{"formula": "rhombohedral Bi10 Te3(10-113) surface", "sg": "R-3m", "case": "top layer Bi10 Te3, then Bi10 Te3", "xc": "r2SCAN+rVV10", "work function [eV]": 4.12}
{"formula": "cubic B12 Zr1(110) surface", "sg": "Fm-3m", "case": "top layer ZrB2, then 5 B", "xc": "r²SCAN", "work function [eV]": 4.20}
{"formula": "orthorhombic B4 Ta3(011) surface", "sg": "Immm", "case": "top layer B, then B and B", "xc": "r²SCAN", "work function [eV]": 5.53}
{"formula": "TbCo3B2", "sg": "P6/mmm", "case": "(11-20) surface, ending in TbCoB2 over 2 Co", "xc": "r²SCAN", "work function [eV]": 3.16}
{"formula": "β-FeB(210) surface", "case": "top layer B, then Fe", "expt.": "FeB (Pnma): work function = 3.6 eV", "xc": "r²SCAN", "work function [eV]": 5.03}
{"formula": "monoclinic Ga3 Ir1 Y3(001) surface", "sg": "C2/m", "case": "top layer Ga, then Ir", "xc": "r²SCAN", "work function [eV]": 4.05}
{"formula": "hexagonal Ge1 Mn1 Sc1(10-10) surface", "sg": "P-62m", "case": "top layer Mn, then Ge1 Mn1 Sc1, Mn, Ge and Sc", "xc": "r²SCAN", "work function [eV]": 3.70}
{"formula": "tetragonal Au1 Mg5 Rh4(001) surface", "sg": "P4/mmm", "case": "top layer Au, then Mg", "xc": "r²SCAN", "work function [eV]": 4.77}
{"formula": "Ba2MgIn6", "sg": "P-3m1", "case": "(10-10) surface, ending in In over Ba", "xc": "r²SCAN", "work function [eV]": 2.91}
{"formula": "orthorhombic Ni4 Sc1 Si4 Zr2(001) surface", "sg": "Immm", "case": "top layer ScSi2, then Zr", "xc": "r²SCAN", "work function [eV]": 4.25}
{"formula": "hexagonal Fe1 Nb3 S6(10-10) surface", "sg": "P6_322", "case": "top layer FeNb2S4, then FeNb2S4", "xc": "r²SCAN", "work function [eV]": 4.48}
{"formula": "triclinic Ni7 Pd1 Si8(010) surface", "sg": "P-1", "case": "top layer Ni, then Si, Si, Ni, Si and Ni", "xc": "r²SCAN", "work function [eV]": 4.70}
{"formula": "Er-124 (Ba2ErCu4O8)", "case": "(001)-oriented surface, top layer Ba2ErO2, then Cu4O6", "xc": "r²SCAN", "work function [eV]": 1.54}
{"formula": "Hf3NbO", "sg": "Pm-3m", "case": "(100) surface, ending in Hf2O over HfNb", "xc": "r²SCAN", "work function [eV]": 3.19}
{"formula": "Ti2AlC MAX phase", "sg": "P63/mmc", "case": "(10-10) surface, ending in Ti2Al over 2 C", "xc": "r²SCAN", "work function [eV]": 3.50}
{"formula": "Heusler Pd2ZrSn(100) surface", "case": "top layer 2 Pd, then ZrSn", "xc": "r²SCAN", "work function [eV]": 4.40}
{"formula": "hexagonal Ba1 Pt1(0001) surface", "sg": "P6_3/mmc", "case": "top layer Pt, then Ba", "xc": "r²SCAN", "work function [eV]": 3.31}
{"formula": "orthorhombic Al12 Fe1 Mn1(100) surface", "sg": "Amm2", "case": "top layer Al, then MnAl2", "xc": "r²SCAN", "work function [eV]": 4.42}
{"formula": "UMn2Ge2", "sg": "I4/mmm", "case": "(001) surface, ending in Ge over Mn", "xc": "r²SCAN", "work function [eV]": 5.09}
{"formula": "Ba2Ir2InSn3", "sg": "Cm", "case": "(001) surface, ending in Sn over BaIr", "xc": "r²SCAN", "work function [eV]": 3.77}
{"formula": "cubic Ir1 Nd1 Si1(100) surface", "sg": "P2_13", "case": "top layer Si, then Nd", "xc": "r²SCAN", "work function [eV]": 3.58}
{"formula": "tetragonal Al1 Si3 Sr2 Zn4(001) surface", "sg": "P-4m2", "case": "top layer Sr, then Si", "xc": "r²SCAN", "work function [eV]": 1.97}
{"formula": "Ru7IrO16", "sg": "Immm", "case": "(011) surface, ending in O over RuO2, O, Ru, O, RuO2, O, Ru, O and IrO2", "xc": "r²SCAN", "work function [eV]": 5.65}
{"formula": "triclinic Ba2 Ca1 O6 Re1(111) surface", "sg": "P-1", "case": "top layer Ba, then 3 O", "xc": "r²SCAN", "work function [eV]": 2.56}